1. gaseous S(OiPr)2, name: diisopropoxosulfur: binary-encounter-Bethe (BEB) theory on Hartree-Fock orbitals with an ωB97M-V threshold (remark: this method missed its lab check) total electron-impact ionization cross section at the peak 21.5 Å²
2. PF3-precovered (1.7 nm⁻²), Si-terminated NiSi2(111) with adsorbed Si3H8, 1.15 nm² cell: rev-vdW-DF2 Si-H bond length of the adsorbed species 1.50 angstrom, d_Si–Si of the adsorbed species 2.35 angstrom
3. a-InGaZnO4, bare surface, band of the symmetric Zn-O stretch of O bonded to Al and three Zn (mixed with the motion of the slab's own bonds; one mode per cell) at the reacting site before the step AlMe2* → AlMe* + Me* (earlier: AlMe3 monomer dissociates at its bond to Me), 1.2 nm² cell: DFT (PBEsol) (remark: not checked against measurements; one small patch, and a learned potential made the glass; less sure, as it couples to atoms that were held) IR intensity per cell from the dynamic dipole normal to the surface 9.3 km/mol
4. In2O3 with an amorphous structure, one He atom: r²SCAN+rVV10 (remark: not checked against measurements; a learned potential made the glass; in some cells a lower path may be missing) median permeation barrier over 5 cells (highest point on the lowest-barrier path through the glass, relative to the free gas) 1.80 eV, E_perm incl. ZPE (top of easiest path through the glass vs. free gas, median of 5 cells) 1.89 eV, diffusion energy barrier ΔE_diff (top of the easiest pathway through the glass, with the lowest-energy site as zero), median value for 5 cells 1.42 eV, ZPVE-corrected diffusion energy barrier (top of the easiest percolation path through the glass, lowest-energy site taken as zero, median over 5 cells) 1.45 eV
5. amorphous In-Ga-Zn-O (In:Ga:Zn = 1:2:1), O atom (neighbours Zn at 1.92 Å (which has 4 O), Ga at 1.99 Å (5 O), Ga at 2.09 Å (6 O), In at 2.18 Å (6 O)), defect-free, quenched sample 8, 1 eV broadening, energy scale calibrated to ZnO's measured peak: r²SCAN with a full core hole (remark: such values missed their lab check; a learned potential made the glass) O K-edge absorption onset at a cross section of 0.25 Mb 532.32 eV, centre of gravity of the oxygen K-edge X-ray absorption spectrum over 528–548 eV 538.84 eV, 1st peak energy in O K-XANES (of 2 peaks) 533.8 eV, hν at the 2nd of 2 O K-edge absorption maxima 539.4 eV
6. diffusion of the Si vacancy along the (114)[1-10] symmetric tilt grain boundary in C11b WSi2: DFT (r2SCAN) (remark: not checked against measurements) energy change on moving the defect from bulk WSi2 to the boundary (negative if energetically favourable) -1.68 eV
7. β-Si3N4(0001) with 6.0 NH2 and 6.0 NH per nm², band of the wag of NH2 bonded to Hf and Si (the lower in wavenumber of 2 such; one mode per cell) at the reacting site after the step N-HfCl2(NH2)* + NH3 → N-HfCl(NH2)2* + HCl (earlier: HfCl4 binds at N-H and loses Cl as HCl, then NH3 replaces the grafted group's Cl with NH2, releasing HCl), 1.5 nm² cell: DFT (PBEsol) (remark: such values missed their lab check in r2SCAN+rVV10; the product may have lower forms) harmonic vibrational wavenumber ν̃ 816 cm^-1
8. added argon atom in amorphous WSi2, mean over cells: DFT (r2SCAN) (remark: not checked against measurements; a cell of the glass isn't fully settled; the settled glass's own saddles weren't calculated, which makes the barrier unsure; the chain of hops may not join up in DFT; a learned potential made the glass) zero-point correction to the activation energy of permeation (from Ar gas) 0.03 eV
9. reaction AlH3(N(CH3)3)* → AlH3* + N(CH3)3* on Ru(0001) precovered with 1.3 hfac per nm², 1.59 nm² cell, hfac: hexafluoroacetylacetonate: harmonic transition-state theory on RPBE//rev-vdW-DF2 (remark: it may split as it lands; may be too fast, as any rise to the separated fragments isn't counted) decadic logarithm of the forward rate coefficient in s⁻¹ at 200 °C -8.0, decadic logarithm of the forward rate coefficient in s⁻¹ at 300 °C -4.4, decadic logarithm of the forward rate coefficient in s⁻¹ at 400 °C -1.9
10. Ir(111), with a quarter layer of O in fcc hollows (2×2), band of the bend of CH bonded to two C and Ru (mixed with the C-C stretch of CH bonded to two C and Ru; the 4th highest in wavenumber of 6 such; 2 modes per cell) at the reacting site after the step RuCp2 → Ru(C5H5)* + C5H5*, 1.0 nm² cell: rev-vdW-DF2 (remark: not checked against measurements; the product may have lower forms) IR intensity per cell from the dynamic dipole normal to the surface 1.1 km/mol
11. Q³ α-cristobalite SiO2(101) surface (4.9 SiOH nm⁻²), band of the Si-O stretch of O bonded to Hf and Si (one mode per cell) at the reacting site before the step O-Hf(C5H5)(OH)2* + H2O → O-Hf(OH)3* + CpH (earlier: HfCp(NMe2)3 binds at O-H and loses NMe2 as HNMe2, then H2O replaces the grafted group's NMe2 with OH, releasing HNMe2 (twice)), 1.6 nm² cell: rev-vdW-DF2 (remark: not checked against measurements) IR intensity per cell from the dynamic dipole normal to the surface 370 km/mol
12. amorphous In-Ga-Zn-O (In:Ga:Zn = 3:2:1), In atom (bonded to 5 O; to 6 O without the defect; 2.61 Å from the defect) at an O vacancy holding one H (charge -1; as H on metal; the missing O was bonded to 2 In, 1 Ga and 1 Zn; nearest metals Zn at 1.8 Å, Ga at 2.0 Å, In at 2.2 Å, In at 2.6 Å and In at 3.3 Å): DFT (r2SCAN) (remark: not checked against measurements; a learned potential made the glass; it may ionize in a larger cell; metals trap two of the electrons, and in HSE06 such forms are almost never as stable as charge +1; includes a lasting rearrangement of the glass; without the cell's charged background, about 0.2 eV higher per unit of positive charge; with the core hole its sign may differ) initial-state In 1s core-level shift (CLS) from the mean In binding energy in the defect-free film 0.45 eV, In 1s binding energy shift in the initial-state approximation, relative to the same atom without the defect 0.14 eV
13. reaction SiH3N(CH3)2* → N(CH3)2* + SiH3* on Co/Si-terminated CoSi(100) precovered with 1.9 (EtCp) per nm², 1.56 nm² cell: rev-vdW-DF2 (remark: this method missed its lab check on clean surfaces' barriers; an adsorbed state may be short-lived; it may split as it lands; only an estimate, as no saddle converged) ETS − EIS, with the adsorbed reactant as initial state 0.83 eV
14. atomic H adsorbed on Al-terminated θ-CuAl2(001) precovered with 13.7 H per nm², 1.83 nm² cell: rev-vdW-DF2 (remark: this method missed its lab check on clean surfaces; the surface itself rearranges; may include a further rebuilding of the surface) formation energy relative to H2(g) -0.07 eV
15. V_O defect in the interface region of a-Al2O3 on a-SiO2, 3.2 Å into the amorphous Al2O3 from interface 2, at a site bonded to 3 Al: DFT (r2SCAN) (remark: one site in one model; shallow levels aren't counted; a lower structure may be missing) energetically favored charge state with the Fermi level at the top of the valence band of amorphous Al2O3 2 e, defect charge state with the Fermi level at the conduction band edge of amorphous Al2O3 0.00 e
16. La2O3(0001) (hexagonal phase, clean surface), C atom (bonded to 3 H and Si; one of 3 alike) of intact adsorbed SiMe3(NMe2), coverage 0.83 per nm²: HSE06 ΔSCF on r²SCAN+rVV10 geometries (remark: its lab check passed, but had no case like this; a little less sure, as it converged slowly) EB(C 1s) (adsorbate-free surface E_vac = 0, calibrated to one experimental line) 289.02 eV
17. reaction Si2Cl6* → 2 SiCl3* on Ni/Si-terminated NiSi(111) precovered with 7.8 Ni per nm², 1.16 nm² cell: harmonic transition-state theory on r²SCAN+rVV10//rev-vdW-DF2 (remark: the same calculation in rev-vdW-DF2 missed its lab check on clean surfaces' barriers; the path may rise further; only an estimate, as no saddle converged; may be too fast, as any rise to the separated fragments isn't counted) log10 of the reactive sticking coefficient at 300 °C 0.0
18. amorphous Ga-Zn oxide (Ga:Zn = 1:2), Ga atom (bonded to 4 O at 1.79 to 1.90 Å), defect-free, quenched sample 6: LAK on r²SCAN geometries (remark: such values missed their lab check; a learned potential made the glass) C_Q(⁷¹Ga) -19.6 MHz
19. monoclinic HfO2(001) between Ti3AlC(001) electrodes, Hf atom (bonded to 6 O at 2.04 to 2.47 Å and 1 H at 2.05 Å; bonded to the added H; 2.9 Å into the monoclinic HfO2(001) from the electrode's outer plane) at interstitial H (1.8 Å into the monoclinic HfO2(001) from the electrode's outer plane) in a stack: LAK ΔSCF on r²SCAN geometries (remark: atoms' shifts narrowly missed their lab check; one small model of the interface; the stack's own moments are left out; a final state screened by an electron from the metal, up to 1 eV under the poorly screened one; the oxide's binding energies are probably too high) Fermi-referenced Hf 4f binding energy of the solid minus the vacuum-referenced value for HfF4 gas -8.44 eV
20. amorphous In-Ga-Zn-O (In:Ga:Zn = 1:4:1), O atom (bonded to 3 Ga; 2.78 Å from the defect) at an O vacancy (charge +2; the missing O was bonded to 2 Ga and 1 Zn; nearest metals Ga at 2.2 Å, Zn at 2.5 Å, Ga at 2.9 Å, Ga at 3.0 Å and Ga at 3.2 Å): HSE06 on r²SCAN geometries (remark: such values missed their lab check; a learned potential made the glass; includes a lasting rearrangement of the glass) ¹⁷O quadrupole coupling C_Q (eQV_zz/h) 6.83 MHz
21. bare Ta(110) slab, surface Ta atom (bonded to 14 Ta, and to N of the adsorbate; 2.2 Å below the adsorbate-free surface's top heavy atom) beside reacted NO (split into N (on Ta) and O (on Ta)), coverage 0.81 per nm²: r²SCAN+rVV10 (remark: other products may be lower) length of the shortest tantalum–tantalum bond 2.84 angstrom, maximum Ta–Ta bond length 3.36 angstrom, surface–adsorbate Ta–N bond length 2.41 angstrom
22. Al2Sc [Fd-3m], free-standing 1.19 nm diameter [110] nanowire, 33 atoms per repeat, as Al22Sc11: RPBE on rescaled r²SCAN geometries (remark: not checked against measurements) energy ΔE above the bulk crystalline phase (T = 0 K) 0.520 eV/atom, (E − E_bulk)/A at 0 K (A the nominal surface area) 1.35 J/m²
23. wurtzite GaN [P63mc], Pb on Ga's site, charge 0, spin 1/2, about C3v symmetry, nucleus: Ga with 4 N at 1.92 to 1.95 Å, 1.92 Å from the atom with the most spin, mean of 3 alike: DD-PBE0 on HSE06 geometries ⁶⁹Ga quadrupole coupling constant -6.84 MHz, atomic spin population (Voronoi partitioning) 0.000 electrons
24. Ge [Fd-3m], C substituting for Ge at the 90° Shockley partial, Burgers vector 1/6⟨112⟩, line along ⟨110⟩, glide plane (111), core structure: glide set, with the single-period reconstruction, one defect per 16.1 Å of line: DFT (r2SCAN) shortest bond length of C at the dislocation core in the 0 charge state 2.04 angstrom, q_Löwdin(C) at the dislocation core, defect charge q = 0 -0.64 e, core-centre distance of the minimum-energy site, charge 0 4.0 angstrom, ΔV/V (Voronoi) of its most favorable site in the clean core (q = 0) -6.1 %
25. amorphous In-Ga-Zn-O (In:Ga:Zn = 2:1:1), O atom (of those within 4 Å) whose 1s level changes most at an O vacancy holding one H (charge -1; with two electrons trapped on metals): HSE06 ΔSCF on r²SCAN geometries (remark: not checked against measurements; a learned potential made the glass; without the cell's charged background, about 0.2 eV higher per unit of positive charge; most sites may ionize in a larger cell; some sites aren't minima in HSE06; some sites include a lasting rearrangement of the glass; most sites are probably less stable than at charge +1) mean O 1s binding-energy shift of the 3 sites coordinated by 3 In and 1 Zn, referenced to the mean for O in the defect-free film -0.37 eV, average O 1s chemical shift for oxygen bonded to 1 In, 1 Ga and 1 Zn (5 sites, relative to the mean oxygen binding energy in the defect-free film) -0.37 eV
26. monoclinic HfO2 [P21/c], Ti–N defect pair (TiHf–NO), charge 0, spin 1/2, on the O site with 3 Hf at a mean 2.08 Å, about C1 symmetry, nucleus: O with 3 Hf at 2.13 to 2.22 Å and 1 Ti at 2.29 Å, 2.89 Å from the atom with the most spin: hybrid DFT (HSE06) (remark: this charge is never the stable one) atomic p spin population ρp (PAW sphere) 0.014 electrons
27. the reaction RhCp(CO)2* → RhCp(CO)* + CO* on Rh(100): harmonic transition-state theory on rev-vdW-DF2 (remark: this method missed its lab check on barriers) log10 of the reactive sticking coefficient at 300 °C 0.0
28. fluorinated wurtzite ZnO(10-10), with 11.9 F per nm², ligand transfer F* + Al(CH3)2(OCH3) → OCH3* + AlF(CH3)2, which hands OCH3 to a top Zn atom (originally bonded to 4 F and 1 O), 1.34 nm² cell: RPBE//r²SCAN+rVV10 (remark: not checked against measurements; the surface is metastable, as it has a lower form) initial-state adsorption energy E_ads (negative values indicate binding) -0.82 eV
29. fluorinated rutile TiO2(110), with 5.2 terminal F and 5.2 bridging F per nm², band of the symmetric Ti-F stretch of F bonded to two Ti (mixed with the motion of the slab's own bonds; 6 modes per cell), 1.1 nm² cell: DFT (PBEsol) (remark: not checked against measurements; one of several forms of this termination; less sure, as it couples to atoms that were held; rough, from few k-points) per-cell infrared absorption intensity summed over x and y in the surface plane 2.0 km/mol
30. defect complex of C_O and H near the interface of amorphous HfO2 on amorphous InGa3Zn2O8, 0.1 Å into the amorphous HfO2 from interface 1: hybrid DFT (HSE06) (remark: one site in one model; includes a wider rearrangement of the stack; the passivant doesn't stay bonded at the defect; not checked against measurements) H binding energy relative to interstitial H 4.9 Å into a-InGa3Zn2O8, positive if bound, EF at the VBM of a-InGa3Zn2O8 -0.86 eV, binding energy versus interstitial H 4.9 Å into amorphous InGa3Zn2O8, positive if bound, EF at the center of the a-InGa3Zn2O8 band gap -0.86 eV, hydrogen binding energy with respect to interstitial H 4.9 Å into amorphous InGa3Zn2O8 (positive = bound), Fermi level at the conduction-band minimum of amorphous InGa3Zn2O8 -0.86 eV
31. LiNbO3-type LiTaO3, substitutional Bi on the Li site (BiLi): DD-RSH-CAM (remark: this charge state isn't settled) minimum Bi–O interatomic distance in charge state +4 2.03 angstrom, Bi dopant offset from the lattice site at q = +4 0.06 angstrom, minimum Bi–O interatomic distance in charge state +2 2.24 angstrom, Bi dopant offset from the lattice site at q = +2 0.26 angstrom
32. amorphous In-Ga-Zn oxide (In:Ga:Zn = 3:1:1), Zn atom (bonded to 4 O; 3.75 Å from the defect) at an O vacancy (charge 0; the missing O was bonded to 1 In and 2 Ga; nearest metals In at 1.4 Å, Ga at 1.8 Å, Ga at 2.3 Å, In at 3.5 Å and In at 3.5 Å): LAK on r²SCAN geometries (remark: such values missed their lab check; a learned potential made the glass; it may ionize in a larger cell) C_Q(⁶⁷Zn) 20.7 MHz